Calculated properties

| Formula | Symmetry | Functional | Remark | Energy of mixing from Cr2B and Cr2C in the I4/mcm structure [meV/atom] |
|---|---|---|---|---|
| Cr4BC | I422, #97 | TPSS | doubtful: it includes the strain energy of another functional's geometry | -0.697 |